Computed values

Formula  System  Theory  Remark  Site spin magnetisation (Voronoi-cell integration) [electrons]
c-elemental silicon  interstitial tantalum, charge +2, spin 3/2, about Td symmetry, nucleus: Si with 4 Si at 2.35 to 2.36 Å, 6.1 Å from the atom with the most spin, mean of 24 alike  r2SCAN on HSE06 geometries  sensitive to the k-mesh  0.010